{"formula": "VNbTa4", "sg": "C2/m", "xc": "r²SCAN", "nearest neighbours (Ta–V) [Å]": 2.79, "nearest neighbours (Ta–Nb) [Å]": 2.82}
{"formula": "Zn10Cu2Hf", "sg": "Fmmm", "xc": "r²SCAN", "plasma frequency [eV]": 5.18, "rms Fermi velocity [×10⁵ m/s]": 7.92, "resistivity times mean free path [×10⁻¹⁶ Ω m²]": 15.4, "lowest plasma frequency [eV]": 4.66, "highest plasma frequency [eV]": 6.05, "resistivity times mean free path along best axis [×10⁻¹⁶ Ω m²]": 11.8}
{"formula": "Al2GaAu4Y", "sg": "R-3m", "xc": "r²SCAN", "mean Bader basin volume (Y) [Å³]": 15.5, "mean Bader basin volume (Au) [Å³]": 26.4, "mean Bader basin volume (Ga) [Å³]": 13.8, "mean Bader basin volume (Al) [Å³]": 7.8}
{"formula": "IrFeLaO6", "sg": "P312", "xc": "r2SCAN+U", "gap slope with pressure [meV/GPa]": -6.5, "calculated gap slope with log volume [eV]": 0.88, "calculated least direct gap slope with log volume [eV]": 1.55, "log moment slope with log volume": 0.23, "hydrostatic bulk modulus [GPa]": 135}
{"formula": "GaScTl2Cl6", "sg": "R-3", "xc": "r2SCAN+rVV10", "field gradient Vzz (Tl) [×10²¹ V/m²]": 4.43, "field gradient's asymmetry (Tl)": 0.00, "field gradient Vzz (Sc) [×10²¹ V/m²]": 0.22, "field gradient's asymmetry (Sc)": 0.00, "quadrupole coupling size (Sc) [MHz]": 1.17, "highest NQR line (Sc) [MHz]": 0.251}
{"formula": "CaLaRhGe2", "sg": "C2/m", "xc": "r²SCAN", "volume [Å³/atom]": 23.3}
{"formula": "Bi2Ir", "sg": "P21/c", "xc": "r2SCAN+rVV10", "calculated band gap [eV]": 0.00, "measured": "band gap = 0 eV (monoclinic, a metal, no gap)"}
{"formula": "Pt2Ru3V4", "sg": "C2/m", "xc": "r²SCAN", "log moment slope with log volume": 6.44, "hydrostatic bulk modulus [GPa]": 245}
{"formula": "Be8PtV3", "sg": "P3m1", "xc": "r²SCAN", "states at the Fermi level [per eV per atom]": 0.34}
{"formula": "SmNd2Cs3S6", "sg": "C2/m", "xc": "r2SCAN+rVV10", "remark": "4f levels left out", "energy above hull [meV/atom]": 2, "density [g/cm³]": 4.66}
{"formula": "CuDy2RbS4", "sg": "Cmcm", "xc": "r²SCAN", "distance to the next valence band [eV]": 0.04}
{"formula": "SrAt2", "sg": "P-3m1", "xc": "r2SCAN+rVV10 shifted to the HSE06 gap", "onset of direct absorption at 1 per μm [eV]": 3.90, "calculated onset above band gap [eV]": 0.18, "onset of direct absorption at 10 per μm [eV]": 4.77, "direct absorption at 589 nm [per μm]": 0.00, "efficiency of an ideal solar cell 0.5 μm thick by direct absorption [%]": 0.2}